Crystal	Symmetry	Case	Theory	a-axis length [Å]	b [Å]	Cell length c [Å]	Mass density [g cm⁻³]	Mean nearest-neighbour (NN) spacing [Å]	Shortest S–X distance (X in the first shell) [Å]
Ba5SSe4	Immm, #71	+2.4% uniaxial deformation along [010]	r2SCAN meta-GGA	4.651	6.766	23.27	4.691	3.276	3.231